Computed values

crystal & space group & system & theory & remark & total magnetic moment per cell [μ_B] & largest single-site spin moment (m$_{max}$) [μ_B] \\
\hline
CSn & P6$_{3}$mc & substitutional Bi impurity at the Sn site (BiSn) (site 2 of 2), on 1 of 16 sublattice sites & r²SCAN & doubtful: the moment doesn't fit the electron count, so bands are partly filled on this k-mesh & 0.667 & 0.086 \\